Calculated properties

Pd9Au2Zn (P4/mmm), Pt_{Pd} (site 2 of 4), 1-in-36 replacement
functional: DFT-r2SCAN
unit-cell parameter a: 3.948 Å
c: 11.70 Å
mean dopant-site bond length (CN = 12): 2.801 Å
lattice volume change on a per-atom basis: 0.045 %

PtI3 (C2/c)
functional: DFT-r2SCAN
unit-cell parameter a: 6.979 Å
b lattice parameter: 12.23 Å
c: 13.45 Å
density: 6.796 g/cm^3
mean nearest-neighbour distance: 2.649 Å
β (conventional cell): 101.5 degrees
experiment: density = 7.414 g/cm³

Sc2Pt5Ge (Pbam), Au_{Pt} (site 2 of 3), 5% Au doping
functional: DFT-r2SCAN
unit-cell parameter a: 5.677 Å
b lattice parameter: 11.49 Å
c: 3.986 Å
mean dopant-site bond length (CN = 12): 2.921 Å
lattice volume change on a per-atom basis: 1.526 %

MgHg2Te3 (Imm2), Ga_{Mg}, 1-in-5 replacement
functional: DFT-r2SCAN
unit-cell parameter a: 4.656 Å
b lattice parameter: 13.81 Å
c: 6.519 Å
mean dopant-site bond length (CN = 4): 2.685 Å
lattice volume change on a per-atom basis: 0.081 %

In4Al2P3As3 (P3m1)
functional: DFT-r2SCAN
unit-cell parameter a: 4.146 Å
c: 20.32 Å

Cd7HgSe8 (P3m1)
functional: DFT-r2SCAN
unit-cell parameter a: 4.345 Å
c: 28.34 Å

CaZnAsCl (R-3m)
functional: HSE06+D3
unit-cell parameter a: 4.133 Å
c: 38.17 Å
density: 3.808 g/cm^3
mean nearest-neighbour distance: 2.628 Å
mean spacing of neighbouring layers: 12.72 Å

La4BiAs2Se (P2/m), Sb_{Bi}, 1-in-4 replacement
functional: DFT-r2SCAN
unit-cell parameter a: 7.679 Å
b lattice parameter: 4.441 Å
c: 7.738 Å
mean dopant-site bond length (CN = 6): 3.205 Å
lattice volume change on a per-atom basis: -0.287 %